Simulation summary

PBEsol on r²SCAN geometries run on IrO2 (P4_2/mnm), Ca impurity, chemical potentials bounded by the elemental phases or spontaneous vacancy formation, competing compounds not considered (remark: the same calculation in r2SCAN missed its lab check; this route is in doubt) finished: equilibrium activation energy Q for diffusion via Ir vacancies in the Ir-rich limit, measured from its lowest-energy site = 7.47 eV, equilibrium activation energy for diffusion by the Ir vacancy mechanism, relative to its most stable site (O-rich limit) = 4.81 eV
r²SCAN with HSE06 band edges run on HfZrO4 (P-1), W on Zr's site, an ordered alloy (remark: spin-orbit coupling matters here, and is left out; less sure for a partly filled d or f shell; a charge may not be stable; an unsure finite-size correction; the carriers may be the host's own; the host's gap may be too narrow) finished: transition level (-3/-4) above Ev = 5.26 eV, transition level (-3/-4) below Ec = 0.12 eV
DFT-PBEsol run on monoclinic P21/c HfO2 co-doped with Mg (3.12%) and Nb (6.25%) on the cation sublattice, σ = 0, single SQS configuration, Hf29Nb2MgO64 (remark: not checked against measurements) finished: energy relative to the polar orthorhombic Pca2_1 phase = -58.7 meV per formula unit
HSE06+D3(BJ)//r²SCAN+rVV10 run on Mg_4 on bare Si(100)-p(2×2) featuring buckled surface dimers, no passivation, lowest-energy structure found, unreacted with the surface (remark: the same calculation in r2SCAN+rVV10 missed its lab check) finished: Eb/n relative to isolated gas-phase atoms (positive = bound) = 2.05 eV, binding energy relative to separate adsorbed clusters of 2 and 2 atoms (positive if bound) = 0.37 eV
r²SCAN-D4/SMD//B3LYP-D4 run on breaking of the hafnium-oxygen (Hf-O) bond of the HfO2 model cluster Hf(OH)3-OHf(OH)3 by ethanedioic acid in water, pathway with the entering group first bound to the metal, at 1 M etchant with 3 more explicit waters (remark: this method missed its lab check; in ωB97M-V/SMD it lies below a neighboring minimum, so is no barrier from that side; includes the metal's uptake of water; the metal may hold too few waters; forms with a further bridge, which can be much lower, were left out) finished: Gibbs free energy change at 25 °C from the separated reactants to transition state 1 (Hf-O bond-forming step) = -104.5 kJ mol⁻¹
r²SCAN+rVV10 run on free-standing Hf0.5Zr0.5O2 slab (parent phase: polar orthorhombic Pca21, orientation: (001), cation layers: 6), polar axis ∥ c, Hf–Zr alternating planes, 1×2 cell, 2(OH⁻ on +P face + H⁺ on −P face), 2 Nd on Hf and 1 V_O per 53 Å² cell, dopants at the −P surface, in its outermost cation layer (remark: not checked against measurements) finished: mean bond-vector displacement upon doping in cation plane 1, counted from the positive polarization face = 0.01 Å, mean bond-vector displacement upon doping in cation plane 2, counted from the positive polarization face = 0.01 Å, mean bond-vector displacement upon doping in cation plane 3, counted from the positive polarization face = 0.03 Å, mean bond-vector displacement upon doping in cation plane 4, counted from the positive polarization face = 0.14 Å, mean bond-vector displacement upon doping in cation plane 5, counted from the positive polarization face = 0.26 Å, mean bond-vector displacement upon doping in cation plane 6, counted from the positive polarization face = 0.71 Å
r²SCAN+rVV10 run on SrTiO3/CaTiO3 superlattice (perovskite structure, (110) orientation), 3 and 1 cation planes in turn, stress-free, space group Pnc2 (remark: not checked against measurements) finished: computed electronic band gap = 2.51 eV
HSE06-D3(BJ)//r²SCAN+rVV10 run on hydroxylated rutile SnO2(110) at terminal and bridging OH coverages of 4.7 and 4.7 per nm², reaction O-SnMe(NMe2)2* + H2O → O-SnMe(NMe2)(OH)* + HNMe2 (co-reactant's ligand exchange; following O-H* + SnMe(NMe2)3 → O-SnMe(NMe2)2* + HNMe2; the grafted Sn is bonded to one O and one OH of the surface), lateral cell area of 1.29 nm² (remark: r2SCAN+rVV10 missed its lab check on barriers; a barrierless path may exist; a lower path may exist; no saddle was found; sensitive to the slab's thickness) finished: forward reaction barrier from the adsorbed state = 0.25 eV
G0W0@ωB97X-D3(BJ)//ωB97X-D3(BJ) run on gaseous InMe2(OSiH3), name: dimethyl(siloxo)indium (remark: not checked against measurements) finished: binding energy of occupied level 8, counted from the highest, with levels of like energy grouped = 14.5 eV, binding energy of occupied level 9, counted from the highest, with levels of like energy grouped = 17.2 eV, binding energy of occupied level 10, counted from the highest, with levels of like energy grouped = 22.0 eV, binding energy of occupied level 11, counted from the highest, with levels of like energy grouped = 22.0 eV, binding energy of occupied level 12, counted from the highest, with levels of like energy grouped = 24.4 eV, binding energy of occupied level 13, counted from the highest, with levels of like energy grouped = 24.8 eV
DFT-HSE06 run on C (Fd-3m), Au on C's site, net spin 2 μB at charge +1 and 3 μB at charge 0 (remark: the spin is unsure; such values missed their lab check) finished: FWHM at 0 K of the luminescence from electron capture by a centre of charge +1 = 0.17 eV, photoluminescence linewidth at 0 K for recombination of a valence-band hole with the defect in charge state 0 = 0.18 eV
PBEsol ΔSCF on r²SCAN+rVV10 geometries run on a-Ta2O5 with OH coverage of 4.7 nm⁻², N atom (in C7H12NOZr; bonded to 2 C and Zr) of the adsorbed product of the step O-Zr(C5H5)(NMe2)2* + H2O → O-Zr(C5H5)(NMe2)(OH)* + HNMe2 (earlier: ZrCp(NMe2)3 binds at O-H and loses NMe2 as HNMe2), 0.79 nm⁻² coverage (remark: its lab check passed, but had no case like this; one small patch, and a learned potential made the glass; the surface is metastable, as it has a lower form; the product may have lower forms) finished: N 1s binding energy (referenced to the vacuum level of the adsorbate-free surface, calibrated to one measured line) = 402.78 eV
r²SCAN+rVV10 run on HfAl2O5 with an amorphous structure, reaction Hf-O + H2 → Hf-H + H-O of one molecule with one Hf-O bond, one typical site with d(Hf–O) = 2.11 Å, CN(attacked Hf) = 7 O, CN(leaving O) = 2 Al + 1 Hf, angles at O = 100° and 101° to this bond (remark: this method missed its lab check on reaction energies; a learned potential made the glass; other bonds change too; the search is unsure in glasses with a metal; the attacked bond doesn't fully break) finished: energy of reaction from the separated gas molecule and glass, negative when energetically favored = 2.23 eV
PW6B95-D3(BJ)//ωB97X-D3(BJ) run on abstraction Ga(C2H5)3(g) + CH3(g) → Ga(C2H4)(C2H5)2(g) + CH4(g) (remark: the same calculation in ωB97M-V missed its lab check on activation energies) finished: activation enthalpy ΔH‡ at 298 K for the doublet pathway from isolated reactants = 33.2 kJ mol⁻¹
r²SCAN+rVV10 on rescaled r²SCAN geometries run on Au (Fm-3m), F bound to a monovacancy (remark: not checked against measurements; it has a very soft mode at the vacancy, so its vibrations are rough) finished: log10 of the vacancy-to-host-atom ratio at which half of the fluorine is trapped at 100 °C = -22.7, log10 of the vacancy-to-host-atom ratio at which half of the fluorine is trapped at 400 °C = -13.3, log10 of the vacancy-to-host-atom ratio at which half of the fluorine is trapped at 800 °C = -8.9
DFT-PBEsol run on hydroxylated α-Al2O3(0001) (15.3 bridging OH/nm²), band of the Si-O stretch of O bonded to two Al and Si (one mode per cell) at the reacting site after the step O-H* + Si(nPr)Cl3 → O-Si(nPr)Cl2* + HCl, A_cell = 1.4 nm² (remark: such values missed their lab check in r2SCAN+rVV10; the product may have lower forms) finished: harmonic frequency ω = 942 1/cm
transition-state theory on r²SCAN+rVV10 run on H-free amorphous silicon oxycarbide with 9 at.% C (Si42C10O64 model), reaction Si-C + H2S → Si-SH + H-C of one molecule with one Si-C bond, single typical site, bond length 1.89 Å, target Si coordination: 2 O and 2 C, leaving C coordination: 4 Si, angles to the bond at C: 82°, 112°, 120° (remark: not checked against measurements; the glass is a bond-switching model; may be several orders of magnitude too high; no tunnelling or back reaction) finished: log10 of the first-order rate constant in s⁻¹ at 25 °C for a molecule adjacent to the bond = -51.0, log10(r/s⁻¹) for the per-bond rate r at 25 °C and an equilibrium gas pressure of 1 bar = -51.2